r2SCAN gives ZnN$_{4}$H$_{8}$Br$_{2}$ in C2/m a formation energy from the elements of -0.42 eV per atom.
PBE predicts that HfCrN$_{2}$ in P4/mmm has a net magnetic moment μ of 0.71 μB/atom.
LDA predicts that alpha-quartz GeO2 in P3121 has a computed bandgap of 3.07 eV. Experiment gives it a band gap of 6.6 eV (hexagonal, quartz type).
r2SCAN gives Zr7NiSi8 in Pm a volume of 17.3 Å^3/atom.
MACE-MPA-0 (machine-learned potential) predicts that Ge$_{4}$N$_{4}$OS in Cm (remark: without LO-TO splitting) has a top zone-centre optical mode of 758 cm-1.
SevenNet-0 (machine-learned potential) predicts that ordered Hf$_{0.5}$Zr$_{0.5}$B in P4/mmm has a stiffness matrix element C44 of 49.43 GPa, a ν$_{VRH}$ of 0.284, an aggregate compressional wave velocity V$_{P}$ of 5.615 km s⁻¹, a shear sound speed (polycrystalline) of 3.083 km s⁻¹ and a Debye temperature derived from elastic moduli of 419.8 K.
r2SCAN predicts that TaVO$_{5}$ in I4mm (lattice parameters set to TaNbO$_{5}$ values) has a computed minimum direct band gap of 0.317 eV.
GFN1-xTB (tight binding) gives a 2D form of ordered W$_{0.5}$Mo$_{0.5}$Se$_{2}$ (uniaxially strained by +0.8% along a shortest lattice vector) a strain energy of 0.565 meV per atom and a σ$_{2D}$ (uniaxial, tensile positive) of 0.697 N/m.